At the Boltzmann equation in PET-MAD, on a structure that the potential relaxed and DFT didn't, with Lu's mass set to 45 level, TlLu2Ga3O9 (space group P63cm, hexagonal) (temperature: 300, mass of: Lu, mass: 45.0) shows a proportion of lattice thermal conductivity due to intermode tunnelling at 300 K (Boltzmann transport, ML interatomic potential, modified mass for one element) of 7 %, a MLP-BTE ratio of four-phonon to total scattering for heat-conducting modes at T = 300 K, with the mass of one atomic species altered of 3 % and a Λ_50 at 300 K (phonon BTE, MLIP, mass of one element changed) of 69.7 nm.